Calculations on the point defect Vac_S in Ag₂Al₂Se₃S in No. 5 with r2SCAN with HSE06 band edges yield a PL band width W(300 K) for hole capture by the -1 state of 0.32 eV.
With r2SCAN with HSE06 band edges, we obtain for Ta on Zr's site in ZrF4 in P21/c (remark: further charges may be stable) a PL band width W(300 K) for hole capture by the 0 state of 0.81 eV.